| crystal | system | method | result |
|---|---|---|---|
| titanium at a Σ7 (0001) twist boundary in hexagonal close-packed ruthenium | substitutional (Ru replaced), solute loading 0.75 atoms per nm² | DFT-r2SCAN | nearest-neighbor Ti-Ru distance (shortest) 2.55 Å; net Bader charge of the Ti solute atom 1.45 e; dilation normal to the GB plane relative to the clean GB 0.01 Å |
| Ti substituting for Al at the Σ3 (112)[1-10] symmetric tilt grain boundary in CsCl-type RuAl | 4.59 solute atoms per nm² | DFT-r2SCAN | nearest-neighbor Ti-Ru distance (shortest) 2.55 Å; nearest-neighbor Ti-Al distance (shortest) 3.01 Å; net Bader charge of the Ti solute atom 1.47 e; dilation normal to the GB plane relative to the clean GB 0.06 Å |